Computed values

Ag2 Se3 Si1(010) in P2_1/c, No. 14 (film 10.3 angstroms in thickness) was studied in DFT-r2SCAN, where its surface energy equals 0.27 J/m².

Within GAM, a nanosheet of Cd1 Hg1 Te2 in P2_1/c, No. 14 (2-layer stack) is found to have an electron affinity of 4.27 eV.

Within DFT-PBEsol, the (001) surface of GdBiO4 in P21/c (7.7 Å film) is found to have a mean distance to the nearest neighbour of 2.100 Å, a distance between the film's outermost nuclei of 6.708 Å and a shortest distance between two atoms of 2.022 Å.

An As-on-Se substitution in kesterite MgCu2SnSe4 (1-in-16 replacement) was studied in N12, where its calculated gap between filled and empty levels equals 0.000 eV.

A neutral Mg vacancy (6-fold site) in Au1 Mg5 Zn2 in Fmmm, No. 69 (32-atom host supercell) was studied in DFT-HSE06, where its density of states within about 0.4 eV of the Fermi level equals 0.276 states/eV per atom.

I1 N3 Rb2(100) in P4/mbm, No. 127 (film 12.4 angstroms in thickness) was studied in HISS, where its electron affinity equals 1.07 eV.

A neutral S vacancy in Ge1 Mn2 S4 in Fd-3m, No. 227 (28-atom cell, chemical potentials of the pure elements) was studied in MACE-MPA-0 (machine-learned potential), where its formation energy equals 1.11 eV.

Within mBJ, an O-on-F substitution in F1 K1 in Pm-3m, No. 221 (1-in-16 replacement) is found to have a net spin moment of the cell of 1 μB and a largest spin moment on one atom of 0.899 μB.

Within MACE-MPA-0 (machine-learned potential), a neutral Mg vacancy in Mg3 O7 Zn4 in R3, No. 146 (28-atom cell, chemical potentials of the pure elements) is found to have a formation energy of 6.99 eV.

Within DFT-r2SCAN, S substituting for P (site 1 of 3) in Al2B6N5P3 in P3m1 (16.7% S) (remark: doubtful) is found to have a net spin moment of the cell of 0.187 μB and a largest spin moment on one atom of 0.020 μB.

Within DFT-HSE06, the (10-10) surface of Pd5Sn in R32 (6.9 Å film) is found to have a work function of 4.69 eV.

Within SevenNet-0 (machine-learned potential), Ag3 Au8 In2(110) in Cmmm, No. 65 (film 7.0 angstroms in thickness) is found to have a surface energy of 0.59 J/m².

Within SCAN, a nanosheet of Mo2 S3 Se1 (remark: doubtful) is found to have an ionization energy of 6.22 eV.

Within MACE-MPA-0 (machine-learned potential), C2 Hf1 Mo1 N1 Ti1 in Imm2, No. 44 is found to have an energy of mixing from Hf2MoC2N and Ti2MoC2N in the Imm2 structure of 15.36 meV/atom.

Within DFT-HSE06, B1 Fe1 Ta1 in P-62m, No. 189 is found to have a density of states within about 0.2 eV of the Fermi level of 0.517 states/eV per atom.

A neutral As vacancy (site 1 of 2) in As1 Ga3 N2 in P3m1, No. 156 (36-atom host supercell) was studied in DFT (LDA), where its density of states within about 0.4 eV of the Fermi level equals 0.072 states/eV per atom.

Neutral Mg on the Ga site in Ga1 Mg1 Pt2 in P6_3/mmc, No. 194 (32-atom host supercell) was studied in DFT-r2SCAN, where its density of states within about 0.4 eV of the Fermi level equals 0.368 states/eV per atom.

Al1 Cu1 Ti1 in P-6m2, No. 187 was studied in vdW-DF-C09, where its density of states within about 0.2 eV of the Fermi level equals 0.793 states/eV per atom and its mean Fermi velocity equals 2.972 10⁵ m/s.

Hg1 K1 S1 in C2/m, No. 12 was studied in DFT-r2SCAN, where its calculated band gap equals 1.25 eV.

Within DFT-HSE06, Ge11 Hf20 Mo1 in Amm2, No. 38 is found to have a density of states within about 0.4 eV of the Fermi level of 0.423 states/eV per atom.

Within DFT-r2SCAN, a neutral O vacancy (next to 6 Sc) in O1 Sc3 Zr1 in Cm, No. 8 (30-atom host supercell) is found to have a density of states within about 0.4 eV of the Fermi level of 1.068 states/eV per atom.

Cs3RbIr2Cl2Br10 in Pmm2 was studied in DFT (LDA) (remark: doubtful: the smearing may have much effect on the result), where its spin polarisation near the Fermi level equals -5.06 % and its largest spin moment on one atom equals 0.164 μB.

Within r²SCAN+D3(BJ), a nanosheet of Al3 B5 N5 P3 in Cm, No. 8 (1 monolayer) is found to have a hole mass (harmonic mean over directions) of 0.308 m_e.

Mo1 Ru7(11-20) in P-6m2, No. 187 (film 6.8 angstroms in thickness) was studied in r²SCAN+SOC, where its work function equals 4.40 eV.

Cu1 La2 Ni1 Pd1 in P2_1/m, No. 11 was studied in DFT-PBEsol, where its formation energy equals -0.41 eV per atom.

Within DFT-PBEsol, a Ge-on-As substitution in Ag2 Al1 As1 S4 in P1, No. 1 (1-in-4 replacement) (remark: doubtful: the moment doesn't fit the electron count, so bands are partly filled on this k-mesh) is found to have a calculated widest gap near the Fermi level of 0.443 eV and a calculated gap between filled and empty levels of 0.000 eV.

Within EV93, Hf3 S4 Se6 Zr2 in Cm, No. 8 is found to have a hole mass (harmonic mean over directions) of 0.325 m_e.

A neutral As vacancy (site 6 of 6) in InGa3Al2As6 in P1 (24-atom cell) was studied in vdW-DF2, where its calculated gap between filled and empty levels equals 0.000 eV.

Ni2 Se1 Te2(100) in P-1, No. 2 (film 10.9 angstroms in thickness) was studied in DFT-PBEsol (remark: doubtful: the cells may differ in a second way, such as a distortion that only some of them made, so their differences needn't come from the stated change), where its surface energy equals 0.37 J/m².

Al2 Ga2 P1 Sb3(010) in Cm, No. 8 (film 8.4 angstroms in thickness) was studied in DFT-PBEsol, where its ionization energy equals 4.87 eV.

Within DFT-PBEsol, the (001) surface of Sr3Au2Sn2 in C2/m (22.7 Å film) is found to have a density of states within about 0.2 eV of the Fermi level of 0.700 states/eV per atom.

Within DFT-HSE06, neutral Ag on the Ni site in Ag1 Al3 Ni1 in P3m1, No. 156 (45-atom host supercell) is found to have a density of states within about 0.4 eV of the Fermi level of 0.184 states/eV per atom.